formula, space group, case, functional, remark, ω_max(Γ) [cm^-1]
RhPt, Pm-3m, -, HSE12, without LO-TO splitting, 177
NiIr4Si2, "R-3m, No. 166", "+4.5% biaxial strain parallel to (0001), zero out-of-plane strain", PET-OMAD-S (machine-learned potential), without LO-TO splitting, 339
CdI2-type TiTe2, -, applied [1-100]–[11-20] shear of +1.5%, rVV10, without LO-TO splitting, 251
TaAgCo4, F-43m, on the lattice of TaRhCo4, PET-OMat-S (machine-learned potential), without LO-TO splitting, 367